Computed values

Within r2SCAN, a Ga atom (bonded to 4 O at 1.86 to 1.90 Å) (the lower in coupling of 2 such) in amorphous Ga2O3 (defect-free, quenched sample 3) (remark: such values missed their lab check; a learned potential made the glass; the sign means little, as η is near 1) is found to have a quadrupole interaction constant C_Q of the ⁷¹Ga nucleus of -17.0 MHz and an asymmetry parameter η of the electric field gradient tensor of 0.95.
A Ga atom (bonded to 4 O at 1.82 to 1.90 Å) (the higher in coupling of 2 such) in In-Ga-Zn oxide (amorphous, 4:2:3 metal atomic ratio) (defect-free, quenched sample 5) was studied in LAK on r²SCAN geometries (remark: such values missed their lab check; a learned potential made the glass), where its quadrupole interaction constant C_Q of the ⁷¹Ga nucleus equals 16.2 MHz.
A Ga atom (bonded to 5 O; 3.11 Å from the defect) at an O vacancy (charge +2; the missing O was bonded to 1 Ga and 2 Zn; nearest metals Ga at 2.0 Å, Zn at 2.1 Å, Zn at 2.7 Å, Ga at 3.1 Å and Ga at 3.1 Å) in amorphous InGaZnO4 (cooled at 3 K/ps) was studied in r2SCAN (remark: such values missed their lab check; a learned potential made the glass; the structure isn't a minimum in HSE06; includes a lasting rearrangement of the glass), where its quadrupole interaction constant C_Q of the ⁷¹Ga nucleus equals -19.8 MHz and its asymmetry parameter η of the electric field gradient tensor equals 0.86.
Within r²SCAN with semicore states, a Ga atom (bonded to 4 O at 1.79 to 1.87 Å) in In-Ga-Zn oxide (amorphous, 1:3:6 metal atomic ratio) (defect-free, quenched sample 2) (remark: such values missed their lab check; a learned potential made the glass) is found to have a quadrupole interaction constant C_Q of the ⁷¹Ga nucleus of -19.1 MHz.
Within r2SCAN, a Ga atom (bonded to 4 O; 3.21 Å from the defect) at interstitial H (charge -1; as a hydroxyl; nearest metals Ga at 2.5 Å, In at 2.5 Å, Ga at 2.6 Å, Ga at 3.0 Å and Ga at 3.0 Å) in In-Ga-Zn oxide (amorphous, 2:3:1 metal atomic ratio) (remark: such values missed their lab check; a learned potential made the glass; it may ionize in a larger cell; metals trap two of the electrons, and in HSE06 such forms are almost never as stable as charge +1) is found to have a quadrupole interaction constant C_Q of the ⁷¹Ga nucleus of 10.1 MHz and an asymmetry parameter η of the electric field gradient tensor of 0.66.
A Ga atom (bonded to 4 O at 1.83 to 1.88 Å) in In-Ga-Zn oxide (amorphous, 5:1:6 metal atomic ratio) (defect-free, quenched sample 2) was studied in r²SCAN with semicore states (remark: such values missed their lab check; a learned potential made the glass), where its quadrupole interaction constant C_Q of the ⁷¹Ga nucleus equals 21.0 MHz.
Within r2SCAN, a Ga atom (neighbours O at 1.81, 1.84, 1.90 and 2.30 Å; H at 1.69 Å; nearest metal Zn at 2.93 Å; 1.69 Å from the defect) at interstitial H (charge -1; as H on metal; nearest metals Ga at 1.7 Å, Ga at 1.7 Å, Ga at 2.8 Å, Ga at 3.1 Å and Zn at 3.3 Å) in amorphous In-Ga-Zn oxide (In:Ga:Zn = 2:1:1) (remark: such values missed their lab check; a learned potential made the glass; usually not the lowest form at this charge; the sign means little, as η is near 1) is found to have a quadrupole interaction constant C_Q of the ⁷¹Ga nucleus of -18.3 MHz and an asymmetry parameter η of the electric field gradient tensor of 0.94.
Within HSE06 on r²SCAN geometries, a Ga atom (bonded to 4 O at 1.81 to 1.88 Å) (the lower in coupling of 2 such) in amorphous In-Ga oxide (In:Ga = 1:2) (defect-free, quenched sample 1) (remark: such values missed their lab check; a learned potential made the glass) is found to have a quadrupole interaction constant C_Q of the ⁷¹Ga nucleus of -13.3 MHz.
A Ga atom (bonded to 4 O; 3.96 Å from the defect) at interstitial H (charge -1; as H on metal; nearest metals In at 1.7 Å, In at 2.1 Å, In at 3.1 Å, In at 3.5 Å and Ga at 4.0 Å) in In-Ga-Zn oxide (amorphous, 3:1:1 metal atomic ratio) was studied in LAK on r²SCAN geometries (remark: such values missed their lab check; a learned potential made the glass; usually not the lowest form at this charge; includes a lasting rearrangement of the glass; the sign means little, as η is near 1), where its quadrupole interaction constant C_Q of the ⁷¹Ga nucleus equals 15.0 MHz.
A Ga atom (bonded to 4 O; 3.52 Å from the defect) at an O vacancy holding one H (charge -1; as H on metal; the missing O was bonded to 2 In and 1 Ga; nearest metals In at 1.4 Å, In at 1.8 Å, Ga at 2.3 Å, Zn at 3.4 Å and Zn at 3.4 Å) in amorphous In-Ga-Zn oxide (In:Ga:Zn = 1:3:2) was studied in LAK on r²SCAN geometries (remark: such values missed their lab check; a learned potential made the glass; metals trap two of the electrons, and in HSE06 such forms are almost never as stable as charge +1), where its quadrupole interaction constant C_Q of the ⁷¹Ga nucleus equals 8.3 MHz.
A Ga atom (bonded to 4 O at 1.82 to 1.93 Å) (the lower in coupling of 2 such) in amorphous Ga-Zn-O with Ga:Zn = 2:1 (defect-free, quenched sample 2) was studied in LAK on r²SCAN geometries (remark: such values missed their lab check; a learned potential made the glass), where its quadrupole interaction constant C_Q of the ⁷¹Ga nucleus equals 23.4 MHz.
Within HSE06 on r²SCAN geometries, a Ga atom (bonded to 4 O; 2.60 Å from the defect) at an O vacancy (charge +2; the missing O was bonded to 2 In and 1 Ga; nearest metals In at 2.1 Å, In at 2.4 Å, Ga at 2.6 Å, Ga at 3.6 Å and In at 3.7 Å) in amorphous In-Ga-O with In:Ga = 1:1 (remark: such values missed their lab check; a learned potential made the glass; includes a lasting rearrangement of the glass) is found to have a quadrupole interaction constant C_Q of the ⁷¹Ga nucleus of 21.7 MHz.
A Ga atom (bonded to 5 O at 1.86 to 2.01 Å) in In-Ga-Zn oxide (amorphous, 1:2:1 metal atomic ratio) (defect-free, quenched sample 3) was studied in r2SCAN (remark: such values missed their lab check; a learned potential made the glass), where its quadrupole interaction constant C_Q of the ⁷¹Ga nucleus equals 7.9 MHz and its asymmetry parameter η of the electric field gradient tensor equals 0.55.
Within HSE06 on r²SCAN geometries, a Ga atom (bonded to 4 O; 3.79 Å from the defect) at an O vacancy (charge 0; the missing O was bonded to 1 In, 1 Ga and 2 Zn; nearest metals Ga at 1.6 Å, Zn at 1.7 Å, In at 2.4 Å, Zn at 2.6 Å and Zn at 3.3 Å) in In-Ga-Zn oxide (amorphous, 1:1:4 metal atomic ratio) (remark: such values missed their lab check; a learned potential made the glass) is found to have a quadrupole interaction constant C_Q of the ⁷¹Ga nucleus of 11.5 MHz.
A Ga atom (neighbours O at 1.79, 1.87, 1.88 and 2.00 Å; nearest metal Ga at 2.84 Å; 3.25 Å from the defect) at interstitial H (charge +1; as a hydroxyl; nearest metals Ga at 2.3 Å, Zn at 2.5 Å, Zn at 2.9 Å, In at 3.0 Å and In at 3.1 Å) in In-Ga-Zn oxide (amorphous, 2:2:1 metal atomic ratio) was studied in r2SCAN (remark: such values missed their lab check; a learned potential made the glass), where its quadrupole interaction constant C_Q of the ⁷¹Ga nucleus equals 31.2 MHz and its asymmetry parameter η of the electric field gradient tensor equals 0.82.
A Ga atom (bonded to 4 O; 3.86 Å from the defect) at an O vacancy holding one H (charge -1; as H on metal; the missing O was bonded to 3 Ga; nearest metals Ga at 1.8 Å, Ga at 1.9 Å, Ga at 2.2 Å, Ga at 3.3 Å and Ga at 3.9 Å) in amorphous In-Ga-O with In:Ga = 1:5 was studied in HSE06 on r²SCAN geometries (remark: such values missed their lab check; a learned potential made the glass; metals trap two of the electrons, and in HSE06 such forms are almost never as stable as charge +1), where its quadrupole interaction constant C_Q of the ⁷¹Ga nucleus equals -15.4 MHz.